{"formula": "monolayer CaFI stacked on monolayer phosphorene", "xc": "r²SCAN+rVV10 with HSE06 band edges", "remark": "this method failed a lab check: barrier for holes", "hole barrier from phosphorene into CaFI [eV]": 1.66}
{"formula": "cubic CoSi(100)/cubic SrTiO3(100) interface", "xc": "r²SCAN+rVV10", "minimum interfacial distance [Å]": 1.70, "potential step due to the interface dipole [eV]": 0.333}
{"formula": "hexagonal Mg(0001)/antifluorite K2Te(110) interface, coincidence cell 3", "xc": "r²SCAN+rVV10", "remark": "this method failed a lab check: work of separation", "ideal work of separation [J m⁻²]": 0.410}
{"formula": "hexagonal BaNiO3(10-10)/orthorhombic BiTaO4(010) interface", "xc": "r²SCAN+rVV10", "ideal work of separation [J m⁻²]": 1.38, "minimum interfacial distance [Å]": 2.53, "potential step due to the interface dipole [eV]": -0.996}
{"formula": "CaxPb1−xHfO3 (x = 0.5)/BaSnO3 heterostructure, strained to BaSnO3 (001)", "xc": "a dielectric-dependent hybrid with spin–orbit coupling", "hole barrier from Ca0.5Pb0.5HfO3 into BaSnO3 [eV]": 1.39, "theoretical energy gap of Ca0.5Pb0.5HfO3 [eV]": 4.43, "theoretical energy gap of BaSnO3 [eV]": 3.03}
{"formula": "CoMoP", "sg": "Pnma", "xc": "r2SCAN", "bulk modulus B [GPa]": 265}
{"formula": "tetragonal TaP(101)/orthorhombic ScAlN2(100) [wurtzite (11-20)] interface, coincidence cell 2", "xc": "r²SCAN+rVV10", "minimum interfacial distance [Å]": 2.11, "potential step due to the interface dipole [eV]": 0.212}
{"formula": "β-SiB3(010)/tetragonal GeO2(110) interface", "xc": "r²SCAN+rVV10", "ideal work of separation [J m⁻²]": 1.83, "minimum interfacial distance [Å]": 1.67, "potential step due to the interface dipole [eV]": -0.802}